{"compound": "LiTl2IrO6", "space_group": "No. 14", "system": "(010) surface", "method": "r²SCAN", "work function [eV]": 6.12}
{"compound": "Ni2AlO4", "space_group": "No. 227", "system": "(100) surface", "method": "r²SCAN", "surface energy [J/m²]": 1.20}